DFT results

With HISS, we obtain for tetragonal TiNb<sub>2</sub>Al (space group P4<sub>2</sub>/mmc) (at the lattice parameters of TiNb<sub>2</sub>Sn) a theoretical band gap of 0.00 eV.

Calculations on orthorhombic Zr<sub>2</sub>TiCo<sub>2</sub>Si<sub>3</sub> (space group Cmc2<sub>1</sub>) (ε<sub>biax</sub> = +2% in the (001) plane, all other strains zero) with r2SCAN meta-GGA yield a density of states within about 0.4 eV of the Fermi level of 0.755 states/eV per atom, an energy relative to the unstrained cell of 14.67 meV/atom and a mean in-plane stress, positive in tension of 7.564 GPa.

With DFT (PBEsol), we obtain for tetragonal ZrTiFe<sub>2</sub>Ir<sub>2</sub>Ga<sub>2</sub> (space group I-4) a volume of 13.9 Å³/atom.

Calculations on orthorhombic CdHg<sub>3</sub>STe<sub>3</sub> (space group Amm2) with DFT (PBEsol) (remark: without LO-TO splitting) yield a highest zone-center phonon frequency of 224 cm-1.

Calculations on monoclinic Ga<sub>4</sub>Ge<sub>4</sub>Te<sub>3</sub>S (space group Pm) with PET-OMat-S+D3(BJ) (machine-learned potential) yield a volume of 26.4 Å³/atom.

With PET-OMat-S (machine-learned potential), we obtain for Ti2WAl2 (space group C2/m) (+2.4% biaxial strain in the (001) plane) an energy relative to the unstrained cell of 14.66 meV/atom and a mean in-plane stress, positive in tension of 5.827 GPa.

With DFT-LDA, we obtain for trigonal Ti<sub>3</sub>S<sub>3</sub>Se<sub>2</sub>Te (space group P3m1) (remark: doubtful: it includes the strain energy of another functional's geometry) a formation energy of -1.23 eV/atom.

With LAK, we obtain for orthorhombic VFeRhPt (space group Pmmm) (P = 12 GPa) (remark: doubtful) a volume of 13.6 Å³/atom.